First-principles data

crystal	space group	system	functional	remark	result
rhombohedral Sb	-	neutral N in an interstitial position (N_i), biaxially strained by -2% in the (0001) plane, supercell of 32 atoms, pure-element chemical potentials	GGA-PBE	doubtful: it includes the strain energy of another functional's geometry	E_f 2.3 eV
BiSbRuFeO6	R3	-	MACE-MPA-0 (machine-learned potential)	-	bulk elastic modulus 86 GPa
ordered SrZr0.5Ti0.5O3(100) slab	I4/m	11.2 Å thick film	GGA-PBE	-	calculated E_g 3.1 eV
AgAl	R-3m	-	EAM (force field)	doubtful: it relaxed to a cell whose proportions differ from the given one's by over 8%	cell volume per atom 17 Å3/atom